First-principles data

[transition-state theory with Eckart tunneling on PW6B95-D3(BJ)//ωB97X-D3(BJ)] gas-phase protolysis TiCpCl3 + HI → TiCl3I + CpH (remark: the same calculation in ωB97M-V missed its lab check on rates): log10 rate constant (cm3 molecule-1 s-1, 100 °C, high-P limit) = -34.8, log10 rate constant (cm3 molecule-1 s-1, 200 °C, high-P limit) = -30.6, log10 rate constant (cm3 molecule-1 s-1, 300 °C, high-P limit) = -27.8, log10 rate constant (cm3 molecule-1 s-1, 400 °C, high-P limit) = -25.8
[HSE06 hybrid DFT] Ca on W's site in free-standing monolayer 2H-WS2 (remark: such values missed their lab check): (0/1-) acceptor level above the valence band = 1.10 eV, (0/1-) acceptor level below the conduction band = 1.26 eV, (0/-1) charge transition level relative to the vacuum level = -5.02 eV, (1-/2-) double acceptor level above the valence band = 2.11 eV, (1-/2-) double acceptor level below the conduction band = 0.25 eV, (-1/-2) charge transition level relative to the vacuum level = -4.00 eV
[r2SCAN+rVV10] regular Hf–O bond near the a-HfO2/a-SiO2 interface (model 2), 0.9 Å into the amorphous HfO2 from interface 1, total charge 0, reaction: among the atoms of Hf-O + H2, a step that breaks Hf-O and H-H and forms Hf-O, Hf-H, Hf-O and O-H (remark: one path at one site in one model; a more direct path may be much lower; may include a change elsewhere in the stack; not checked against measurements): apparent activation energy relative to the separated neutral site and gas-phase H2 = 1.74 eV
[r2SCAN meta-GGA] IrAl (space group Pm-3m), Cu-for-Al substitution (remark: not checked against measurements; the ideal crystal is unstable in this method; may not be converged with the cell's size): heat of solution of copper (references: bulk Cu and bulk Al) = 1.28 eV
[HSE06-D3(BJ)//r2SCAN+rVV10] (110) surface of germanium with every outermost atom terminated by a single hydrogen atom, etch step (*Ge)(*GeH)2GeI + HI(g) → (*GeH)2GeI2 + *GeH (HI breaking the Ge-Ge back bond), 1.36 nm² cell (remark: not checked against measurements): E_ads of the reactant (negative if bound) = -0.27 eV
[DFT-LDA] wurtzite ZnO with Ce on 4.17% of the cation sites and compensating vacancies on 4.17% of the cation sites, stress-free, one quasi-random Zn44Ce2O48 cell, single domain (remark: the same calculation in r2SCAN+rVV10 missed its lab check): piezoelectric charge constant d33 = 11.0 pm/V, piezoelectric charge constant d31 = -5.9 pm/V, piezoelectric charge constant d15 = -14.4 pm/V, d33,f piezo coefficient of a clamped thin film (c-axis direction) = 5.17 pm/V
[DD-PBE0 on HSE06 geometries] alpha-Al2O3 (space group R-3c), Ga on Al's site next to Zn on Al's site, charge 0, spin 1/2, about C1 symmetry, nucleus: Zn with 5 O at 1.91 to 2.16 Å, part of the defect, 2.26 Å from the atom with the most spin (remark: HSE06, which gave the structure, may spread the hole too far): quadrupole coupling constant of ⁶⁷Zn = 24.4 MHz, Voronoi atomic spin population ρ = 0.043 electrons
[r2SCAN+rVV10] clean InN(10-10), neutral P atom on N's site, 1.61 nm² cell: mean P–host bond length ⟨d⟩ at a site in the outermost atomic layer = 2.50 angstrom, ⟨d(P–host)⟩ for P in atomic layer 2 = 2.48 angstrom, avg. P-host bond length (P in atomic layer 3) = 2.47 angstrom, mean length of the P atom's bonds to the host in the fourth atomic layer = 2.44 angstrom, average bond length between a P atom in the sixth atomic layer and its host neighbors = 2.44 angstrom
[DFT (PBEsol)] otherwise H-passivated (110) surface of Si, band of the Si-Cl stretch of Cl bonded to Si (mixed with the motion of the slab's own bonds; one mode per cell) at the reacting site after the step GaCl3(g) → GaCl2* + Cl* (at two bonded surface atoms (bare Si and bare Si)), 1.3 nm² cell (remark: not checked against measurements; the product may have lower forms): infrared band strength per cell for out-of-plane polarisation = 7.5 km/mol
[rev-vdW-DF2] adsorbed SiCl3 on Si-terminated Mo3Si(110) carrying 8.9 pre-adsorbed O per nm², 1.35 nm² cell (remark: the layer has a lower arrangement that the search missed): shortest bond between an Si atom of the adsorbate and an Si atom of the surface = 2.38 angstrom, d_max(Cl-Si) within the adsorbate = 2.08 angstrom
[HSE06 ΔSCF on r2SCAN+rVV10 geometries] SiO2 (amorphous, dried, strained and exposed Si, free OH: 1.4/nm²), O atom (bonded to C and Si, and to Si of the surface) of intact adsorbed SiPh(OMe)3, coverage 0.69 per nm² (remark: not checked against measurements; one small patch, and a learned potential made the glass; the surface is metastable, as it has a lower form; at best metastable, as a reacted form is lower): core-level O 1s binding-energy shift (relative to O bonded to C and Si in gaseous SiPh(OMe)3) = 2.20 eV
[binary-encounter-Bethe (BEB) theory on G0W0 levels//ωB97X-D3(BJ)] gaseous Fe(CO)5, name: pentacarbonyliron (remark: not checked against measurements): peak value of the total electron ionisation cross-section Q_ion = 18.3 Å², incident electron energy at maximum ionization cross section = 99 eV
[HSE06 hybrid DFT] HfO2 (space group Pca21), Ta-for-Hf substitution adjacent to H in an interstitial position, in its lowest form at each charge (remark: not checked against measurements): relaxation volume ΔV_rel of the 0 charge state = -1.3 Å3, slope of the defect formation energy versus biaxial strain in the (001) plane (tensile positive) for charge state 0 = 20 meV/%, ∂E_form/∂ε for [100] uniaxial loading with free lateral relaxation, tensile strain positive, charge 0 = 26 meV/%
[HSE06 hybrid DFT] Al vacancy near the interface of pseudomorphic Al0.5Ga0.5N on GaN(0001), 1.6 Å into the Al0.5Ga0.5N from interface 1, the Ga face, (0001), of GaN against Al0.5Ga0.5N, at a site bonded to 4 N (remark: one site in one model): total spin magnetisation in charge state -2 = 1 μ_B, minimum nitrogen–nitrogen separation across the vacancy in the -2 charge state = 3.54 angstrom, largest atomic Hirshfeld spin population, on N, charge state -2 = 0.75 μ_B
[PBEsol (partly with r2SCAN force constants) + T-matrix and Boltzmann transport] zinc blende Ge0.5Si0.5, Pt in an interstitial position, ordered model, neutral (remark: the same calculation in r2SCAN missed its lab check; may not be converged in the phonon mesh; from a small supercell, whose images affect the defect strongly; the real, disordered material conducts heat much less well; rough, as an atom is too loosely held to be harmonic): phonon thermal conductivity at 300 K and a defect density of 1 × 10¹⁷ cm⁻³ = 107 W/m·K, lattice component of the thermal conductivity at 300 K with 1 × 10¹⁸ defects per cm³ = 94.7 W/m·K, 300 K lattice thermal conductivity at a defect density of 1E19 cm-3 = 64.4 W/m·K, phononic thermal conductivity at 300 K with 1 × 10²⁰ defects per cubic centimeter = 26.2 W/m·K
[LAK on r2SCAN geometries] Nb-doped InGaZnO4 (R3m, 4% of Ga sites, 4.9×10²⁰ cm⁻³), crystal with Ga and Zn in separate layers, periodic array of neutral dopants, at the undoped r2SCAN lattice, site symmetry m, no spin-orbit coupling (remark: the same calculation in HSE06 missed its lab check): optical bandgap increase with E_F raised rigidly in the undoped host bands to give the same electron count = 1.119 eV, m*_e,opt of the undoped host in the RBA at matched carrier density = 0.417 m_e, rigid-band unscreened plasma energy of the pristine host at equal electron density = 1.80 eV
[ωB97X-D3(BJ)] gaseous InCp3, name: tris(cyclopentadienyl)indium: zero-point energy = 6.821 eV
[HSE06 on r2SCAN geometries] amorphous indium-zinc oxide (1:5 In:Zn), O atom (bonded to 1 In and 3 Zn; 3.04 Å from the defect) at an O vacancy with one H 2.7 Å away (charge -1; as H on metal; the missing O was bonded to 4 Zn; the metals nearest to the vacant site are Zn at 1.6 Å, Zn at 1.7 Å, Zn at 1.7 Å, Zn at 2.8 Å and Zn at 3.1 Å) (remark: such values missed their lab check; a learned potential made the glass; metals trap two of the electrons, and in HSE06 such forms are almost never as stable as charge +1): C_Q(¹⁷O) = 2.74 MHz
[G0W0@ωB97X-D3(BJ)//ωB97X-D3(BJ)] gaseous ZnEt(NH2), name: amido(ethyl)zinc (remark: not checked against measurements): binding energy of occupied level 8 counted down from the HOMO, degenerate levels counted once = 15.4 eV, binding energy of occupied level 9 counted down from the HOMO, degenerate levels counted once = 16.7 eV, binding energy of occupied level 10 counted down from the HOMO, degenerate levels counted once = 16.8 eV, binding energy of occupied level 11 counted down from the HOMO, degenerate levels counted once = 20.0 eV, binding energy of occupied level 12 counted down from the HOMO, degenerate levels counted once = 23.8 eV, binding energy of occupied level 13 counted down from the HOMO, degenerate levels counted once = 25.5 eV
[HSE06 hybrid DFT] bixbyite In2O3, Hf-for-In substitution adjacent to a missing In atom, charge -1, spin 1/2, on the In site with 6 O at a mean 2.18 Å and the In site with 6 O at a mean 2.19 Å, about C1 symmetry, nucleus: In with 6 O at 2.10 to 2.27 Å, 2.22 Å from the atom with the most spin (remark: this charge is never the stable one; the isotropic part lacks core polarization): isotropic hyperfine coupling constant a_iso for ¹¹⁵In = -72.4 MHz, anisotropic ¹¹⁵In hyperfine interaction constant b (A∥ = a + 2b) = -2.58 MHz
[r2SCAN+rVV10] β-ZrF4(100), reaction Zr(CH3COO)* + F* + CH3COOH(g) → Zr(CH3COO)2* + HF(g) at a top Zr atom (originally bonded to 6 F), 1.54 nm² cell (remark: not checked against measurements): ΔE_rxn for the ligand-uptake step = -0.43 eV
[transition-state theory on PBE0-D3(BJ)] gas-phase reaction Sc(OMe)3 → ScH(OMe)2 + HCHO (remark: not checked against measurements; the saddle lies below the separated products): common logarithm of the unimolecular rate coefficient in the high-pressure limit (s⁻¹), 200 °C = -12.1, common logarithm of the unimolecular rate coefficient in the high-pressure limit (s⁻¹), 300 °C = -6.8, common logarithm of the unimolecular rate coefficient in the high-pressure limit (s⁻¹), 400 °C = -3.0
[HSE06 hybrid DFT] cuprite (Cu2O), diffusion of interstitial Ar, path: the lowest for long-range travel, charge 0 (remark: an unconfirmed saddle; depends on the cell's size; not checked against measurements): migration volume (positive if pressure raises the barrier) = -13.2 Å3, dE_m/dε for in-plane biaxial strain, (001) plane (ε > 0 in tension, min. over orientations) = -33 meV/%, maximum ∂E_m/∂ε_biax over orientations, (001) plane, tensile strain positive = 59 meV/%, min. dE_m/dε over orientations (uniaxial stress ∥ [110], tensile ε > 0) = -57 meV/%, max. dE_m/dε over orientations (uniaxial stress ∥ [110], tensile ε > 0) = 34 meV/%
[LAK on r2SCAN geometries] amorphous Ga2O3, nearest metal to an H on metal at an O vacancy holding one H (charge -1; with two electrons trapped on metals) (remark: such values missed their lab check; a learned potential made the glass; some sites aren't minima in HSE06; some sites include a lasting rearrangement of the glass): mean abs(C_Q) of ⁷¹Ga for 24 sites with Ga as that atom = 25.2 MHz, magnitude of the weakest ⁷¹Ga NMR quadrupolar coupling C_Q among 24 such Ga sites = 11.4 MHz, maximum absolute ⁷¹Ga quadrupolar coupling constant C_Q among 24 sites where that atom is Ga = 47.4 MHz, 1σ dispersion of the absolute quadrupole coupling constant C_Q of gallium-71 over 24 sites occupied by gallium = 9.1 MHz, mean absolute quadrupolar coupling constant C_Q (e²qQ/h) of ⁷¹Ga over the 7 sites with 3 O and 1 H neighbours = 23.6 MHz, mean absolute quadrupolar coupling constant C_Q (e²qQ/h) of ⁷¹Ga over the 16 sites with 4 O and 1 H neighbours = 25.6 MHz
[HSE06 on r2SCAN geometries] amorphous indium-zinc oxide (5:1 In:Zn), O atom (bonded to 3 In; 2.91 Å from the defect) at an O vacancy with one H 4.1 Å away (charge +1; as H on metal; the missing O was bonded to 4 In; the metals nearest to the vacant site are In at 2.2 Å, In at 2.3 Å, In at 2.5 Å, In at 2.7 Å and Zn at 2.9 Å) (remark: such values missed their lab check; a learned potential made the glass): C_Q(¹⁷O) = 6.47 MHz
[r2SCAN meta-GGA] non-crystalline In–Ga–Zn oxide with [In]:[Ga]:[Zn] = 2:3:1, O atom (bonded to 3 Ga; to 1 In and 2 Ga without the defect; 2.69 Å from the defect) at an O vacancy with one H 6.0 Å away (charge -1; as H on metal; the missing O was bonded to 1 In and 2 Ga; the metals nearest to the vacant site are In at 2.0 Å, Zn at 2.3 Å, Ga at 2.5 Å, Ga at 3.0 Å and In at 3.1 Å) (remark: such values missed their lab check; a learned potential made the glass; it may ionize in a larger cell; metals trap two of the electrons, and in HSE06 such forms are almost never as stable as charge +1): C_Q(¹⁷O) = 4.48 MHz, EFG tensor asymmetry = 0.03
[HSE06 hybrid DFT] ordered In0.25Al0.75P (space group P-43m), Si-for-Al substitution, an ordered alloy, with the pure elements as reservoirs (remark: not checked against measurements): defect formation energy E^f for a mid-gap Fermi level = 1.23 eV, defect charge state q (E_F at midgap) = 1 e, defect formation energy of the +1 charge state for E_F at the valence band edge = 0.03 eV
[HSE06 on r2SCAN geometries] amorphous gallium-zinc oxide (1:1 Ga:Zn), H atom (neighbours Zn at 1.67 Å (which has 3 O), Zn at 1.68 Å (3 O); nearest O at 2.52 and 2.65 Å) at an O vacancy holding one H (charge 0; as H on metal; the missing O was bonded to 1 Ga and 3 Zn; nearest metals Zn at 1.7 Å, Zn at 2.0 Å, Ga at 2.2 Å, Zn at 2.7 Å and Zn at 3.0 Å) (remark: not checked against measurements; a learned potential made the glass; it may ionize in a larger cell; this form is never the stable one in HSE06): A_iso(¹H) = 22.8 MHz, smallest-magnitude principal value of the ¹H hyperfine tensor = 21.1 MHz, principal value of A(¹H) with the second-largest magnitude = 21.3 MHz, ¹H hyperfine coupling tensor principal component (largest in magnitude) = 25.9 MHz
[r2SCAN meta-GGA] an extra Hf atom in amorphous Ir45Ta55, relaxed from the largest voids, mean over sites (remark: a learned potential made the glass): Bader partial charge of hafnium at the transition state of the lowest-activation-energy hop = 1.50 e, Bader volume of Hf at the transition state of the easiest hop = 13.3 Å3, on-site magnetic moment of hafnium at the saddle point of the lowest-activation-energy hop = 0 μ_B, nearest-neighbor distance of Hf at the saddle point of the lowest-barrier hop = 2.58 angstrom
[RPBE//rev-vdW-DF2] elementary step Ta(CH3)3Cl2* → Ta(CH3)3Cl* + Cl* on the Al termination of Al3Ta(110) at 17.2 nm⁻² H precoverage, 1.4 nm² cell (remark: the surface itself rearranges; the layer rearranges into a higher form than its reference, and a lower one may exist; the barrier may be too high, as the path starts above the reactants' lowest state; the search may have missed a lower arrangement of the layer; may include a further rebuilding of the surface; the reactant is unbound in this method, so this means little): E_TS − E_IS, with the adsorbed reactant as initial state = 0.93 eV
[r2SCAN+rVV10//rev-vdW-DF2] bond-breaking step RuOF4* → RuOF3* + F* on zinc-precovered ruthenium (0001), 15.7 Zn nm⁻², 1.02 nm² cell (remark: the same calculation in rev-vdW-DF2 missed its lab check on clean surfaces' barriers; an adsorbed state may be short-lived; the barrier may be far too high, as the path may not begin at the reactant's lowest pose): E_TS − E_IS, with the adsorbed reactant as initial state = 0.23 eV
[r2SCAN ΔSCF on r2SCAN+rVV10 geometries] pristine Pt(111), C atom (in CH3; bonded to 3 H, and to Pt of the surface; one of 3 alike) of the adsorbed product of the step AlMe2* → AlMe* + Me* (earlier: AlMe3 monomer dissociates at its bond to Me), coverage 0.94 per nm² (remark: not checked against measurements; one Me had left the Al atom beforehand, which the equation doesn't show; the program warned about the relaxation's electronic state; the product may have lower forms): ΔBE(C 1s) vs. C bonded to 3 H and Al in AlMe3(g) (adsorbate-free surface work function added) = -0.80 eV, initial-state part of the C 1s shift (relative to C bonded to 3 H and Al in gaseous AlMe3, after adding the adsorbate-free surface's work function) = 2.13 eV, final-state (screening) part of the C 1s shift (relative to C bonded to 3 H and Al in gaseous AlMe3, after adding the adsorbate-free surface's work function) = -2.93 eV